Computed values

crystal & case & method & remark & result \\
\hline
amorphous Al2O3 with 7.2 OH per nm² & reaction [C5H5N]* + MoO2Cl2 → [C5H5N]·MoO2Cl2 at a full inhibitor layer of pyridine (bound by pyridine → pyridine*; 0.9 per nm²), 1.11 nm² cell & rev-vdW-DF2//r²SCAN+rVV10 & not checked against measurements; one patch of a glass that a learned potential made; the slab has a lower form & saddle-point energy relative to the isolated reactants 0.08 eV; activation energy E$_{a}$ referenced to the adsorbed state 1.56 eV; energy of the adsorbed products relative to the separated reactants -0.40 eV; net reaction energy with reactants and products at infinite separation 0.56 eV \\
bare Cu(111) surface & reaction Ru(tmm)(CO)3 → Ru(tmm)(CO)2* + CO* (Ru(tmm)(CO)3 = tricarbonyl(trimethylenemethane)ruthenium) at a full inhibitor layer of 1,3-dimethylimidazol-2-ylidene (bound by IMe → C5H7N2* + ½ H2; 3.4 per nm²), less one molecule per cell,, 1.48 nm² cell & rev-vdW-DF2//r²SCAN+rVV10 & not checked against measurements; the inhibitors move aside, over an unknown barrier & saddle-point energy relative to the isolated reactants 0.91 eV; activation energy E$_{a}$ referenced to the adsorbed state 1.32 eV; ΔE‡ shift of the TS level by the inhibitor (inhibited − uninhibited, best site on each) 0.97 eV; energy of the adsorbed products relative to the separated reactants 0.30 eV \\
amorphous RuO$_{2}$ film on Ru(0001) bearing 3.8 OH/nm² (model of the native oxide on Ru) & reaction [C4H12NSi]* + Ru(tmm)(CO)3 → [C4H12NSi]Ru(tmm)(CO)2* + CO (Ru(tmm)(CO)3 = tricarbonyl(trimethylenemethane)ruthenium) at a full inhibitor layer of bis(dimethylamino)dimethylsilane (bound by SiMe2(NMe2)2 + H* → SiC4H12N* + C2H7N; 1.9 per nm²), less one molecule per cell,, 1.57 nm² cell & r²SCAN+rVV10 & not checked against measurements; an unconfirmed saddle; one patch of a glass that a learned potential made & saddle-point energy relative to the isolated reactants 1.16 eV; activation energy E$_{a}$ referenced to the adsorbed state 2.09 eV \\
bare Ru(0001) surface & reaction Ru(cymene)(chd) → Ru(cymene)* + chd* (Ru(cymene)(chd) = (1,3-cyclohexadiene)(p-cymene)ruthenium) at a full inhibitor layer of butanethiol (bound by BuSH → C4H9S* + ½ H2; 5.7 per nm²), less one molecule per cell,, 1.57 nm² cell & rev-vdW-DF2//r²SCAN+rVV10 & not checked against measurements; from a constrained structure, not a true saddle & saddle-point energy relative to the isolated reactants 5.68 eV; activation energy E$_{a}$ referenced to the adsorbed state 6.41 eV; ΔE‡ shift of the TS level by the inhibitor (inhibited − uninhibited, best site on each) 7.89 eV \\
organosilicate glass (SiCOH) with two methyl groups to three Si (modelled as Si27C18O45H54) & reaction Si-CH3 + H2 → Si-H + CH4 of one molecule with one Si-CH3 bond, at one 1.84 Å bond picked for a low product, with the attacked Si bonded to 3 O and 1 C, and the leaving C to 3 H and 1 Si at angles of 107°, 112° and 113° to the bond & PBE0-D3(BJ) on r²SCAN+rVV10 geometries & barely checked against measurements; the glass is a bond-switching model; other bonds change too; probably about 0.2 eV too low, to judge by coupled cluster on molecules & energy of the activated complex relative to the free gas and the bare glass 3.00 eV; activation energy relative to the molecule's lowest-energy state next to the bond 3.02 eV \\
bare Mo(110) & reaction [C2H5S]* + MoO2Cl2 → Cl* + [C2H5S]MoO2Cl* at a full inhibitor layer of ethanethiol (bound by EtSH → C2H5S* + ½ H2; 5.9 per nm²), 1.54 nm² cell & r²SCAN+rVV10 & not checked against measurements; from a constrained structure, not a true saddle; its electronic state is in doubt; the top may be a constrained point on the way into the layer & saddle-point energy relative to the isolated reactants 0.14 eV \\
silicon-rich hydrogenated amorphous silicon nitride (SiN:H) with 13% H (modelled as Si52N56H16) & reaction Si-N + HF → Si-F + H-N of one molecule with one Si-N bond, at one 1.78 Å bond picked for a low transition state, with the attacked Si bonded to 3 N and 1 Si, and the leaving N to 3 Si at angles of 103° and 113° to the bond & r²SCAN on r²SCAN+rVV10 geometries & barely checked against measurements; the glass is a bond-switching model; probably about 0.2 eV too low, to judge by coupled cluster on molecules; the attacked bond doesn't fully break & energy of the activated complex relative to the free gas and the bare glass -0.12 eV; activation energy relative to the molecule's lowest-energy state next to the bond 0.28 eV \\
NH$_{2}$/NH-terminated amorphous Si$_{3}$N$_{4}$ (4.3 NH$_{2}$/nm², 4.3 NH/nm²) & reaction N-H* + Ru(tmm)(CO)3 → N-Ru(CO)3(tmm·H)* (Ru(tmm)(CO)3 = tricarbonyl(trimethylenemethane)ruthenium) at a full inhibitor layer of acetic acid (bound by AcOH + NH2* → C2H3O2* + NH3; 4.3 per nm²), less one molecule per cell,, 1.16 nm² cell & ωB97M-V//r²SCAN+rVV10 & not checked against measurements; from a constrained structure, not a true saddle; its edge-sharing tetrahedra may be unusually reactive; one patch of a glass that a learned potential made; the slab has a lower form; the true top may be higher & saddle-point energy relative to the isolated reactants 0.87 eV; activation energy E$_{a}$ referenced to the adsorbed state 1.59 eV; ΔE‡ shift of the TS level by the inhibitor (inhibited − uninhibited, best site on each) 0.32 eV \\
Si$_{40}$O$_{70}$ model of amorphous SiOₓ with x = 1.75 & reaction Si-Si + H2O → Si-OH + H-Si of one molecule with one Si-Si bond, at one 2.32 Å bond picked for a low transition state and as typical, with the attacked Si bonded to 3 O and 1 Si, and the leaving Si to 3 O and 1 Si at angles of 103°, 111° and 119° to the bond & rev-vdW-DF2 on r²SCAN+rVV10 geometries & barely checked against measurements; the glass is a bond-switching model; other bonds change too; probably about 0.2 eV too low, to judge by coupled cluster on molecules & energy of the activated complex relative to the free gas and the bare glass 1.57 eV; activation energy relative to the molecule's lowest-energy state next to the bond 1.99 eV \\
bare W(110) surface & reaction [C4H10O3P]* + Mo(PhEt)2 → [C4H10O3P]Mo(PhEt)* + PhEt (Mo(PhEt)2 = bis(ethylbenzene)molybdenum) at a full inhibitor layer of butylphosphonic acid (bound by BuPO3H2 → PC4H10O3* + ½ H2; 5.4 per nm²), less one molecule per cell,, 1.48 nm² cell & rev-vdW-DF2//r²SCAN+rVV10 & not checked against measurements; from a constrained structure, not a true saddle; the reference layer relaxed to a lower form & saddle-point energy relative to the isolated reactants 3.11 eV; activation energy E$_{a}$ referenced to the adsorbed state 3.63 eV \\
amorphous SiO$_{2}$ with 4.1×10¹⁴ OH/cm² & reaction O-H* + Ru(EtCp)2 → O-Ru(EtCp)* + EtCpH (Ru(EtCp)2 = bis(ethylcyclopentadienyl)ruthenium) at a full inhibitor layer of butyl(dimethylamino)dimethylsilane (bound by SiMe2(nBu)(NMe2) + H* → SiC6H15* + C2H7N; 2.1 per nm²), less one molecule per cell,, 1.45 nm² cell & rev-vdW-DF2//r²SCAN+rVV10 & not checked against measurements; an unconfirmed saddle; one patch of a glass that a learned potential made; the slab has a lower form & saddle-point energy relative to the isolated reactants 0.98 eV; activation energy E$_{a}$ referenced to the adsorbed state 1.98 eV \\
amorphous HfO$_{2}$ with 6.7×10¹⁴ OH/cm² & reaction O-H* + HfCp2Me2 → O-Hf(C5H5)Me2* + CpH (HfCp2Me2 = bis(cyclopentadienyl)dimethylhafnium) at a full inhibitor layer of acetylacetone (enol) (bound by Hacac + OH* → C5H7O2* + H2O; 3.3 per nm²), 1.19 nm² cell & optB88-vdW//r²SCAN+rVV10 & not checked against measurements; from a constrained structure, not a true saddle; one patch of a glass that a learned potential made & saddle-point energy relative to the isolated reactants 3.33 eV; activation energy E$_{a}$ referenced to the adsorbed state 4.18 eV; ΔE‡ shift of the TS level by the inhibitor (inhibited − uninhibited, best site on each) 3.43 eV \\
amorphous Ta2O5 with 4.7 OH per nm² & reaction O-H* + Ru(tmm)(CO)3 → O-Ru(CO)3(tmm·H)* (Ru(tmm)(CO)3 = tricarbonyl(trimethylenemethane)ruthenium) at a full inhibitor layer of trimethoxy(propyl)silane (bound by Si(nPr)(OMe)3 + H* → SiC5H13O2* + CH4O; 1.6 per nm²), 1.27 nm² cell & optB88-vdW//r²SCAN+rVV10 & not checked against measurements; a higher saddle may lie on the way; an unconfirmed saddle; one patch of a glass that a learned potential made; the slab has a lower form & saddle-point energy relative to the isolated reactants 0.55 eV; activation energy E$_{a}$ referenced to the adsorbed state 1.44 eV; ΔE‡ shift of the TS level by the inhibitor (inhibited − uninhibited, best site on each) 0.49 eV \\
sp²-bonded a-BN & reaction B-N + HF → B-F + H-N of one molecule with one B-N bond, at one 1.46 Å bond picked for a low transition state, with the attacked B bonded to 3 N, and the leaving N to 3 B at angles of 95° and 139° to the bond & PBE0-D3(BJ) on r²SCAN+rVV10 geometries & barely checked against measurements; the glass is a bond-switching model; probably about 0.2 eV too low, to judge by coupled cluster on molecules; the highest of 2 saddles & energy of the activated complex relative to the free gas and the bare glass -0.44 eV \\
pristine TiN(100) & reaction [CHO2]* + Ru(tmm)(CO)3 → [CHO2]Ru(tmm)(CO)2* + CO (Ru(tmm)(CO)3 = tricarbonyl(trimethylenemethane)ruthenium) at a full inhibitor layer of HCOOH (bound by HCOOH → CHO2* + ½ H2; 5.6 per nm²), 1.78 nm² cell & rev-vdW-DF2//r²SCAN+rVV10 & not checked against measurements; from a constrained structure, not a true saddle & saddle-point energy relative to the isolated reactants 1.97 eV; activation energy E$_{a}$ referenced to the adsorbed state 2.43 eV \\
AlN(0001) with 75% of the surface Al atoms bearing NH$_{2}$ and 25% bearing NH$_{3}$ & reaction MoO2Br2 → MoO2Br2* (in which the surface's N-H bond parts), 1.00 nm² cell & r²SCAN+rVV10 & this method missed its lab check on barriers; the polar slab has an unscreened field & saddle-point energy relative to the isolated reactants -0.03 eV \\
non-crystalline SiOCN with 11 atom % H (represented by Si$_{40}$O$_{40}$N$_{18}$C$_{10}$H$_{14}$) & reaction Si-N + H2 → Si-H + H-N of one molecule with one Si-N bond, mean over 3 typical bonds & r²SCAN+rVV10 & barely checked against measurements; the glass is a bond-switching model; probably about 0.2 eV too low, to judge by coupled cluster on molecules; at some sites the attacked bond doesn't fully break; at some sites a higher saddle may lie on the way & energy of the activated complex relative to the free gas and the bare glass 2.62 eV; activation energy relative to the molecule's lowest-energy state next to the bond 1.72 eV \\
a-Si$_{4}$O$_{5}$N$_{2}$ & reaction Si-O + HF → Si-F + H-O of one molecule with one Si-O bond, at one 1.64 Å bond picked for a low transition state, with the attacked Si bonded to 3 O and 1 N, and the leaving O to 2 Si at an angle of 94° to the bond & rev-vdW-DF2 on r²SCAN+rVV10 geometries & barely checked against measurements; a learned potential made the glass; probably about 0.2 eV too low, to judge by coupled cluster on molecules & energy of the activated complex relative to the free gas and the bare glass 0.13 eV; activation energy relative to the molecule's lowest-energy state next to the bond 0.59 eV \\
a-Zn$_{2}$SiO$_{4}$ & reaction Si-O + HF → Si-F + H-O of one molecule with one Si-O bond, at one 1.63 Å bond picked as typical, with the attacked Si bonded to 4 O, and the leaving O to 1 Si and 2 Zn at angles of 122° and 129° to the bond & r²SCAN+rVV10 & barely checked against measurements; a learned potential made the glass; other bonds change too; probably about 0.2 eV too low, to judge by coupled cluster on molecules; the search is unsure in glasses with a metal; a higher saddle may lie on the way & energy of the activated complex relative to the free gas and the bare glass 1.25 eV \\
hydroxylated m-ZrO$_{2}$($\bar{1}$11) with 4.5 × 10¹⁴ bridging OH/cm² & reaction MoCl5 → MoCl4* + Cl* at a full inhibitor layer of acetylacetone (enol) (bound by Hacac + OH* → C5H7O2* + H2O; 3.0 per nm²), 1.33 nm² cell & r²SCAN+rVV10 & not checked against measurements; an unconfirmed saddle & saddle-point energy relative to the isolated reactants 0.08 eV; ΔE‡ shift of the TS level by the inhibitor (inhibited − uninhibited, best site on each) 3.01 eV \\
native copper oxide modeled as Cu$_{2}$O(100) with 5.6 bridging OH nm⁻² & reaction O-H* + Ru(tmm)(CO)3 → O-Ru(CO)3(tmm·H)* (Ru(tmm)(CO)3 = tricarbonyl(trimethylenemethane)ruthenium) at a full inhibitor layer of acetic acid (bound by AcOH + OH* → C2H3O2* + H2O; 5.6 per nm²), less one molecule per cell,, 1.43 nm² cell & r²SCAN+rVV10 & not checked against measurements; other bonds change too & saddle-point energy relative to the isolated reactants 1.09 eV; activation energy E$_{a}$ referenced to the adsorbed state 1.80 eV; ΔE‡ shift of the TS level by the inhibitor (inhibited − uninhibited, best site on each) 0.90 eV; energy of the adsorbed products relative to the separated reactants 0.51 eV \\
Si(100)-(2×1) surface with one OH and one H per dimer and all OH groups aligned on one side of the row & reaction O-[C3H9Si]* + Ru(EtCp)2 → O-Ru(EtCp)* + [C3H9Si]EtCp (Ru(EtCp)2 = bis(ethylcyclopentadienyl)ruthenium) at a full inhibitor layer of (dimethylamino)trimethylsilane (bound by SiMe3(NMe2) + H* → SiC3H9* + C2H7N; 3.4 per nm²), 1.18 nm² cell & HSE06-D3(BJ)//r²SCAN+rVV10 & not checked against measurements; from a constrained structure, not a true saddle & saddle-point energy relative to the isolated reactants 6.18 eV \\